Computed values

[DFT (PBEsol)] diffusion of C in bulk bcc Mo (remark: the same calculation in r2SCAN missed its lab check): activation energy including any defect formation = 1.33 eV
[r2SCAN meta-GGA] intergranular diffusion of In along the Σ9 (221)[1-10] symmetric tilt boundary in fcc Cu (remark: this method missed its lab check): activation energy including any defect formation (along [1-10]) = 0.87 eV
[r2SCAN meta-GGA] bulk diffusion of Cu in fcc Au (remark: this method missed its lab check): activation energy including any defect formation = 0.94 eV
[RPBE] intergranular diffusion of Ga along the Σ9 (221)[1-10] symmetric tilt boundary in fcc Al (remark: the same calculation in r2SCAN missed its lab check): activation energy including any defect formation (along [1-10]) = 0.68 eV, activation energy including any defect formation (along [11-4]) = 0.70 eV, activation energy in the easiest direction minus the bulk's = -0.49 eV, activation energy in the easiest direction minus the bulk's, plus the segregation energy = -0.65 eV
[r2SCAN meta-GGA] bulk diffusion of N in fcc Rh (remark: this method missed its lab check): activation energy including any defect formation = 1.24 eV
[r2SCAN meta-GGA] diffusion of F in bulk bcc W (remark: this method missed its lab check): activation energy including any defect formation = 0.96 eV
[r2SCAN meta-GGA] grain-boundary diffusion of H along the (11-22)[1-100] symmetric tilt boundary of hcp Ru (remark: this method missed its lab check): activation energy including any defect formation (along [1-100]) = 0.62 eV, activation energy including any defect formation (along [11-2-3]) = 0.45 eV, activation energy in the easiest direction minus the bulk's = -0.07 eV, activation energy in the easiest direction minus the bulk's, plus the segregation energy = -0.17 eV